At the PBEsol level, monoclinic Ge2SiN4 (Cc, #9) shows a shortest N nearest-neighbour distance of 1.745 Å and a largest N–ligand distance in the first coordination shell of 1.875 Å.
According to PBEsol, monoclinic GaAlN2 (Cm, #8) has a shortest N nearest-neighbour distance of 1.886 Å and a largest N–ligand distance in the first coordination shell of 1.961 Å.
At the PBE level, HfSnGeSi3N8 (Pm) shows a shortest N nearest-neighbour distance of 1.694 Å and a largest N–ligand distance in the first coordination shell of 2.065 Å.
At the PBE level, monoclinic Hf2ZrTiN4 (P2/m, #10) shows a shortest N nearest-neighbour distance of 2.221 Å and a largest N–ligand distance in the first coordination shell of 2.275 Å.
At the r2SCAN+rVV10 level, monoclinic AlB2N3 (C2/m, #12) shows a shortest N nearest-neighbour distance of 1.419 Å and a largest N–ligand distance in the first coordination shell of 1.510 Å.
According to PBE, monoclinic InGa3Al2N6 (Cm, #8) has a shortest N nearest-neighbour distance of 1.869 Å and a largest N–ligand distance in the first coordination shell of 2.176 Å.
According to PBE, monoclinic Ga2AlN3 (Cm, #8) has a shortest N nearest-neighbour distance of 1.911 Å and a largest N–ligand distance in the first coordination shell of 1.987 Å.
At the PBEsol level, ZrWMo2N4 (P2/m) shows a shortest N nearest-neighbour distance of 2.133 Å and a largest N–ligand distance in the first coordination shell of 2.255 Å.
At the r2SCAN level, monoclinic Hf3Zr2N5 (C2/m, #12) shows a shortest N nearest-neighbour distance of 2.214 Å and a largest N–ligand distance in the first coordination shell of 2.348 Å.
According to PBEsol, GeSiN2O (Cm) has a shortest N nearest-neighbour distance of 1.724 Å and a largest N–ligand distance in the first coordination shell of 1.847 Å.
At the PBEsol level, monoclinic InGaAl2N4 (Pm, #6) shows a shortest N nearest-neighbour distance of 1.864 Å and a largest N–ligand distance in the first coordination shell of 2.155 Å.
According to PBEsol, monoclinic Ta2W2MoN5 (C2, #5) has a shortest N nearest-neighbour distance of 2.170 Å and a largest N–ligand distance in the first coordination shell of 2.220 Å.
According to PBEsol, In2ScGa2AlN6 (Cm) has a shortest N nearest-neighbour distance of 1.884 Å and a largest N–ligand distance in the first coordination shell of 2.208 Å.
According to PBEsol, Ge2HfN4 (Pm) has a shortest N nearest-neighbour distance of 1.833 Å and a largest N–ligand distance in the first coordination shell of 2.112 Å.
According to r2SCAN, In5Al3N8 (C2/m) has a shortest N nearest-neighbour distance of 2.107 Å and a largest N–ligand distance in the first coordination shell of 2.343 Å.
According to PBE, monoclinic ScInAl2N4 (Pm, #6) has a shortest N nearest-neighbour distance of 1.889 Å and a largest N–ligand distance in the first coordination shell of 2.196 Å.
According to PBEsol, monoclinic GaAl3N4 (Pm, #6) has a shortest N nearest-neighbour distance of 1.879 Å and a largest N–ligand distance in the first coordination shell of 1.956 Å.
At the PBE level, monoclinic SnGe3Si2N8 (Pm, #6) shows a shortest N nearest-neighbour distance of 1.760 Å and a largest N–ligand distance in the first coordination shell of 2.024 Å.
At the PBEsol level, monoclinic Mg3Al2N4 (C2/c, #15) shows a shortest N nearest-neighbour distance of 1.862 Å and a largest N–ligand distance in the first coordination shell of 2.312 Å.
According to r2SCAN, YScInN3 (I4mm) (+2% biaxial strain in the (100) plane) (remark: doubtful) has a shortest N nearest-neighbour distance of 2.236 Å and a largest N–ligand distance in the first coordination shell of 2.652 Å.
At the PBEsol level, InGaAl6N8 (Pm) shows a shortest N nearest-neighbour distance of 1.837 Å and a largest N–ligand distance in the first coordination shell of 2.137 Å.
At the r2SCAN level, monoclinic In6PNAs2Sb2 (Cm, #8) shows a shortest N nearest-neighbour distance of 2.197 Å and a largest N–ligand distance in the first coordination shell of 2.376 Å.